At the DFT (r2SCAN) level, Sr2B2O5 in P-1 shows a formation energy per atom of -3.02 eV/atom.
According to DFT (r2SCAN), Tl2Ti2O5 in C2/m has a formation energy per atom of -2.47 eV/atom.
According to DFT (r2SCAN), Hf5Ti2Sn2N6 in P-6m2 has a formation energy per atom of -1.54 eV/atom.
According to DFT (r2SCAN), Ca2VSbO6 in Cmc21 has a formation energy per atom of -2.72 eV/atom.
At the r2SCAN+D4 level, Ta3Nb2O11F2 in Amm2 shows a formation energy per atom of -3.05 eV/atom.
At the r2SCAN+U level, NiFe5O9 in P-1 shows a formation energy per atom of -1.54 eV/atom.
At the DFT (r2SCAN) level, β-Ge3N4 in P63/m shows a formation energy per atom of -0.16 eV/atom. Experiment gives Ge3N4 (phase not stated) a formation enthalpy of -61.9 kJ/mol (298 K).
At the r2SCAN+rVV10 level, Rb2LiGdH6 in Fm-3m shows a formation energy per atom of -0.34 eV/atom.
At the DFT (r2SCAN) level, Na2ZnB2O5 in C2/c shows a formation energy per atom of -2.24 eV/atom.
At the DFT (r2SCAN) level, MgHfAs2 in I41/amd shows a formation energy per atom of -0.92 eV/atom.
At the DFT (r2SCAN) level, AgZn6AlTe2S6 in Cm shows a formation energy per atom of -0.81 eV/atom.
At the DFT (r2SCAN) level, Pt2CuB in Cmcm shows a formation energy per atom of -0.26 eV/atom.